[PBEsol] PdB in Pnma: density = 9.563 g/cm³, mean distance to the nearest neighbour = 2.025 Å, lattice constant a = 6.165 Å, lattice constant b = 3.095 Å, lattice constant c = 4.267 Å, mean distance from Pd to its 7 nearest neighbours = 2.357 Å
[vdW-DF3-opt1] Zr2WAu in P4/mmm, tetragonal: density of states within about 0.4 eV of the Fermi level = 0.814 states/eV per atom
[PBEsol] Ga4P2SbAs in Pm, 2 + 2 superlattice (remark: doubtful: the gap is so narrow that the bands may be inverted): mean electron mass = 0.13 electron masses
[PBEsol] LiSePS in Pm, monoclinic: density = 3.348 g/cm³, mean distance to the nearest neighbour = 2.286 Å, lattice constant a = 3.748 Å, lattice constant b = 3.593 Å, lattice constant c = 5.498 Å, β of the conventional cell = 93.94 °
[WC] ordered InSb0.25As0.5P0.25 in Cm, monoclinic, 1/1 SL: calculated band gap = 0.00 eV
[PBEsol] Fe6AlGa in Pmmn, 2 + 2 superlattice: net moment = 1.45 μB per atom
[PBEsol] VB in Pnma, orthorhombic: density of states within about 0.4 eV of the Fermi level = 0.301 states/eV per atom
[MACE-MPA-0 (machine-learned potential)] SrSbO2Br in P21/m, monoclinic: shear modulus (Hill average) = 16.87 GPa, Young's modulus (Hill average) = 43.62 GPa, highest zone-centre vibration of the computed cell = 592.2 cm⁻¹, Poisson's ratio (Hill average) = 0.293, longitudinal speed of sound in a polycrystal = 3.514 km/s, transverse speed of sound in a polycrystal = 1.901 km/s